DFT results

The (100) facet of MgIrP (space group #62) (6.4 Å thick layer) was studied in r2SCAN, where its mean nearest-neighbour distance equals 2.387 Å, its film thickness measured between the outermost atomic centers equals 6.891 Å and its shortest interatomic distance equals 2.236 Å.

Within r2SCAN, the (010) facet of Mg4La2IrRh (space group #38) (10.4 Å thick layer) is found to have a mean nearest-neighbour distance of 2.710 Å, a film thickness measured between the outermost atomic centers of 8.522 Å and a shortest interatomic distance of 2.390 Å.

The (11-20) surface of Ti4AlGeN2 (space group P-6m2) (4.5 Å film) was studied in r2SCAN, where its mean nearest-neighbour distance equals 2.154 Å, its film thickness measured between the outermost atomic centers equals 2.897 Å and its shortest interatomic distance equals 1.927 Å.

Within r2SCAN, the (001) facet of LaRhSi (space group #198) (9.5 Å thick layer) is found to have a mean nearest-neighbour distance of 2.499 Å, a film thickness measured between the outermost atomic centers of 8.131 Å and a shortest interatomic distance of 2.300 Å.

The (11-20) facet of AgZn2Ga (space group #160) (4.4 Å thick layer) was studied in PBEsol, where its mean nearest-neighbour distance equals 2.588 Å, its film thickness measured between the outermost atomic centers equals 2.983 Å and its shortest interatomic distance equals 2.575 Å.

Within r2SCAN, the (11-20) surface of MgScIr2Ga2 (space group P-3m1) (8.7 Å film) is found to have a mean nearest-neighbour distance of 2.568 Å, a film thickness measured between the outermost atomic centers of 7.059 Å and a shortest interatomic distance of 2.457 Å.

Within r2SCAN, the (100) surface of Ti3CuGa3 (space group C2/m) (9.8 Å film) is found to have a mean nearest-neighbour distance of 2.543 Å, a film thickness measured between the outermost atomic centers of 9.474 Å and a shortest interatomic distance of 2.394 Å.

Within r2SCAN, the (001) surface of Zr2ZnN (space group Cmcm) (8.8 Å film) is found to have a mean nearest-neighbour distance of 2.311 Å, a film thickness measured between the outermost atomic centers of 6.872 Å and a shortest interatomic distance of 2.175 Å.

The (11-20) facet of Pb3CdTe4 (space group #166) (9.0 Å thick layer) was studied in r2SCAN, where its mean nearest-neighbour distance equals 2.974 Å, its film thickness measured between the outermost atomic centers equals 7.537 Å and its shortest interatomic distance equals 2.834 Å.

The (100) facet of K2PtAs2 (space group #63) (9.5 Å thick layer) was studied in r2SCAN, where its mean nearest-neighbour distance equals 2.785 Å, its film thickness measured between the outermost atomic centers equals 8.823 Å and its shortest interatomic distance equals 2.447 Å.

Within PBEsol, a (110) film of CdSnSb2 (about 14 Å thick, with arsenic in place of the outermost antimony) is found to have a mean nearest-neighbour distance of 2.735 Å, a z_max − z_min of the atomic positions of 12.00 Å and a distance from a substituted site to the nearest host atom in the film of 2.553 Å.

A (001) film of Pd4Au3 (about 10 Å thick ({110} on the underlying cubic axes), with Ni for the outermost Pd) was studied in PBEsol, where its mean nearest-neighbour distance equals 2.533 Å, its z_max − z_min of the atomic positions equals 7.690 Å and its distance from a substituted site to the nearest host atom in the film equals 2.454 Å.

Within r2SCAN, the (11-20) surface of PtPdNi2 (space group R3m) (4.0 Å film) is found to have a mean nearest-neighbour distance of 2.448 Å, a film thickness measured between the outermost atomic centers of 2.729 Å and a shortest interatomic distance of 2.243 Å.

Within HSE06, the (110) surface of BaGeP2 (space group I-42d) (5.1 Å film) is found to have a mean nearest-neighbour distance of 2.458 Å, a film thickness measured between the outermost atomic centers of 3.425 Å and a shortest interatomic distance of 2.170 Å.

Within HSE06, the (010) facet of Rb2MgZn2Se4 (space group #12) (4.0 Å thick layer) is found to have a mean nearest-neighbour distance of 2.570 Å, a film thickness measured between the outermost atomic centers of 2.634 Å and a shortest interatomic distance of 2.323 Å.

The (0001) facet of Ca3Mg4 (space group #176) (5.4 Å thick layer) was studied in r2SCAN, where its mean nearest-neighbour distance equals 3.282 Å, its film thickness measured between the outermost atomic centers equals 3.176 Å and its shortest interatomic distance equals 3.118 Å.